Computed values

Formula, System, Functional, Remark, Result
bare Ru(0001), "reaction SiC2H5Cl2* → SiCH3Cl* + CH2* + Cl* at a full inhibitor layer of dichlorodimethylsilane (bound by SiMe2Cl2 → SiC2H5Cl2* + ½ H2; 2.5 per nm²), 1.57 nm² cell", transition-state theory on rev-vdW-DF2//r2SCAN+rVV10, "r2SCAN+rVV10 missed its lab check on layers' densities and losses; faster ways of decomposing weren't searched; for a layer that isn't crowded; no saddle was found; other bonds change too; some of the layer's molecules broke further as it was packed; the product can fall back, so it assumes a further step that takes 1 s; the products may lie far above their lowest places; with estimated vibrations", "log10 of the net rate per site in s⁻¹, ignoring competing reactions (150 °C) 12.9; log10 of the net rate per site in s⁻¹, ignoring competing reactions (250 °C) 12.1; log10 of the net rate per site in s⁻¹, ignoring competing reactions (350 °C) 10.2; log10 of the net rate per site in s⁻¹, ignoring competing reactions (450 °C) 8.8"
pristine Cu(111), "reaction [C4H9S]* + HfCp2Me2 → Me* + [C4H9S]Hf(C5H5)2Me (HfCp2Me2 = bis(cyclopentadienyl)dimethylhafnium) at a full inhibitor layer of butanethiol (bound by BuSH → C4H9S* + ½ H2; 6.1 per nm²), less one molecule per cell,, 1.48 nm² cell, gas at 10 Pa", transition-state theory on r2SCAN+rVV10, "not checked against measurements; a structure isn't fully relaxed; from a constrained structure, not a true saddle; the final products' energy is unknown; with estimated vibrations", "log10 of the net rate per site in s⁻¹, ignoring competing reactions (150 °C) -39.8; log10 of the net rate per site in s⁻¹, ignoring competing reactions (250 °C) -32.6; log10 of the net rate per site in s⁻¹, ignoring competing reactions (350 °C) -27.7"
W(110) with a (2×1) overlayer of 0.5 ML O in threefold hollow sites, "reaction [C6H5N]H* + Ru(EtCp)2 → [C6H5N]Ru(EtCp)* + EtCpH (Ru(EtCp)2 = bis(ethylcyclopentadienyl)ruthenium) at a full inhibitor layer of aniline (bound by aniline → C6H6N* + ½ H2; 3.5 per nm²), 1.70 nm² cell, gas at 10 Pa", transition-state theory on optB88-vdW//r2SCAN+rVV10, "not checked against measurements; from a constrained structure, not a true saddle; the final products' energy is unknown; with estimated vibrations", "log10 of the net rate per site in s⁻¹, ignoring competing reactions (150 °C) -58.0; log10 of the net rate per site in s⁻¹, ignoring competing reactions (250 °C) -47.1; log10 of the net rate per site in s⁻¹, ignoring competing reactions (350 °C) -39.7"
OH-terminated amorphous HfO2 (6.7 OH nm⁻²), "reaction O-H* + Hf(NMe2)4 → O-Hf(NMe2)3* + HNMe2 (Hf(NMe2)4 = tetrakis(dimethylamido)hafnium) at a full inhibitor layer of benzoic acid (bound by PhCOOH + OH* → C7H5O2* + H2O; 5.0 per nm²), 1.19 nm² cell, gas at 10 Pa", transition-state theory on optB88-vdW//r2SCAN+rVV10, "not checked against measurements; from a constrained structure, not a true saddle; one patch of a glass that a learned potential made; the final products' energy is unknown; with estimated vibrations", "log10 of the net rate per site in s⁻¹, ignoring competing reactions (150 °C) -106.3; log10 of the net rate per site in s⁻¹, ignoring competing reactions (250 °C) -87.0; log10 of the net rate per site in s⁻¹, ignoring competing reactions (350 °C) -73.9"
methylated amorphous SiO2 with 2.8 × 10¹⁴ Si-CH3/cm² and 1.4 × 10¹⁴ OH/cm² (SiOCH model), "reaction O-H* + Al(iBu)3 → O-Al(iBu)2* + isobutane (Al(iBu)3 = triisobutylaluminium) at a full inhibitor layer of (dimethylamino)trimethylsilane (bound by SiMe3(NMe2) + H* → SiC3H9* + C2H7N; 0.7 per nm²), 1.45 nm² cell, gas at 10 Pa", transition-state theory on optB88-vdW//r2SCAN+rVV10, not checked against measurements; one patch of a glass that a learned potential made; the slab may have a lower form; with estimated vibrations, "log10 of the net rate per site in s⁻¹, ignoring competing reactions (150 °C) -8.0; log10 of the net rate per site in s⁻¹, ignoring competing reactions (250 °C) -7.2; log10 of the net rate per site in s⁻¹, ignoring competing reactions (350 °C) -6.6"
clean (100) surface of TiN, "reaction [C4H9S]* + RuCpEt(CO)2 → [C4H9S]Ru(C5H5)Et(CO)* + CO (RuCpEt(CO)2 = dicarbonyl(cyclopentadienyl)(ethyl)ruthenium) at a full inhibitor layer of butanethiol (bound by BuSH → C4H9S* + ½ H2; 5.6 per nm²), less one molecule per cell,, 1.78 nm² cell, gas at 10 Pa", transition-state theory on rev-vdW-DF2//r2SCAN+rVV10, "not checked against measurements; a higher saddle may lie on the way; from a constrained structure, not a true saddle; its electronic state is in doubt; other bonds change too; the reference layer relaxed to a lower form; with estimated vibrations", "log10 of the net rate per site in s⁻¹, ignoring competing reactions (150 °C) -38.6; log10 of the net rate per site in s⁻¹, ignoring competing reactions (250 °C) -31.6; log10 of the net rate per site in s⁻¹, ignoring competing reactions (350 °C) -26.9"
amorphous Si3N4 with 4.3 F and 4.3 NH per nm², "reaction N-H* + Ru(PhEt)(Et-chd) → N-Ru(PhEt)(Et-chd·H)* (Ru(PhEt)(Et-chd) = (1-ethyl-1,4-cyclohexadiene)(ethylbenzene)ruthenium), 1.16 nm² cell, gas at 10 Pa", transition-state theory on r2SCAN+rVV10, "this method missed its lab check on sticking probabilities; a lower path may exist; crowded by its periodic images; its edge-sharing tetrahedra may be unusually reactive; one patch of a glass that a learned potential made; the path runs on past a lower product; the product can fall back, so it assumes a further step that takes 1 s; the saddle may be that of another motion; the slab has a lower form; with estimated vibrations", "log10 of the net rate per site in s⁻¹, ignoring competing reactions (150 °C) -20.4; log10 of the net rate per site in s⁻¹, ignoring competing reactions (250 °C) -19.5; log10 of the net rate per site in s⁻¹, ignoring competing reactions (350 °C) -18.9; log10 of the net rate per site in s⁻¹, ignoring competing reactions (450 °C) -18.5"
amorphous WO3 with 4.1 OH/nm² (model of the native oxide on W), "reaction O-H* + MoCl5 → O-MoCl4* + HCl at a full inhibitor layer of ethanol (bound by EtOH + OH* → C2H5O* + H2O; 3.4 per nm²), 1.46 nm² cell, gas at 10 Pa", transition-state theory on r2SCAN+rVV10, "not checked against measurements; a surface atom is drawn up, over an unknown barrier; from a constrained structure, not a true saddle; one patch of a glass that a learned potential made; the products lie above the transition state; with estimated vibrations", "log10 of the net rate per site in s⁻¹, ignoring competing reactions (250 °C) 2.1; log10 of the net rate per site in s⁻¹, ignoring competing reactions (400 °C) 2.0; log10 of the net rate per site in s⁻¹, ignoring competing reactions (550 °C) 1.9"